DFT results

According to r²SCANh, In3WO3F3 (space group R3) has a median photon energy of the optical transitions of 5.070 eV.
According to PBEsol, LaCuS2 (space group R-3m) has a median photon energy of the optical transitions of 5.255 eV.
At the r2SCAN level, BaSr3SnS5 (space group Cm) shows a median photon energy of the optical transitions of 5.045 eV.
According to revPBE0, Sn2Ge2STe3 (space group Cm) (remark: doubtful) has a median photon energy of the optical transitions of 2.538 eV.
According to HSE06, Ba4Sr4Cu3AgSb4 (space group P-43m) has a median photon energy of the optical transitions of 1.208 eV.
At the r2SCAN level, Mg4TeS3O16 (space group P-43m) shows a median photon energy of the optical transitions of 12.72 eV.
According to HSE06, Ca2MgTeS2 (space group Immm) has a median photon energy of the optical transitions of 6.790 eV.
According to evGW0@PBEsol, SnSeTe (space group C2) has a median photon energy of the optical transitions of 2.110 eV.
According to HSE06, SrScAgSe3 (space group Cmcm) has a median photon energy of the optical transitions of 5.463 eV.
According to PBEsol, CuAgZnZrSe4 (space group C2) has a median photon energy of the optical transitions of 3.468 eV and an excess enthalpy over a mechanical mixture of Fmm2 Cu2ZnZrSe4 and Fmm2 Ag2ZnZrSe4 of -1.503 meV/atom.
At the M08-SO level, ZnCd7SeTe7 (space group Pmm2) shows a median photon energy of the optical transitions of 6.369 eV.
According to HLE16, aluminium carbide (Al4C3) (space group C2/m) has a median photon energy of the optical transitions of 6.117 eV.
According to mTASK, BSe (space group R-3m) has a median photon energy of the optical transitions of 7.536 eV.
At the r2SCAN level, tricalcium divanadate (Ca3V2O8) (space group R-3m) shows a median photon energy of the optical transitions of 7.615 eV.
At the PBEsol level, Li2SiS3 (space group Imm2) shows a median photon energy of the optical transitions of 6.774 eV.
According to r2SCAN, BaSbO3 (space group C2/m) has a median photon energy of the optical transitions of 5.927 eV.
According to r2SCAN, magnesium orthovanadate (Mg3V2O8) (space group R-3m) has a median photon energy of the optical transitions of 7.138 eV.
According to TM, a S substitutional on O (site 1 of 2) in YGe2TaO8 (space group I-4m2) (doped with 12.5% sulfur) has a median photon energy of the optical transitions of 7.267 eV.
According to r²SCAN+D3(BJ), SnSSe (space group Pmc2_1) has a median photon energy of the optical transitions of 5.185 eV.
At the PBEsol level, wurtzite-stannite Cu2ZnGeS4 (space group Pmn21) shows a median photon energy of the optical transitions of 4.380 eV.
At the r2SCAN level, Sr2MgH6 (space group P-3m1) shows a median photon energy of the optical transitions of 6.520 eV.
According to PBEsol, rhombohedral perovskite BiAlO3 has a median photon energy of the optical transitions of 6.085 eV.
At the r2SCAN level, a Se substitutional on S in magnesium sulphate (MgSO4) (space group I-4) (1/4 substitution) shows a median photon energy of the optical transitions of 13.01 eV.
According to r2SCAN, Ti2Pt2AlSb (space group I-42d) has a median photon energy of the optical transitions of 2.760 eV.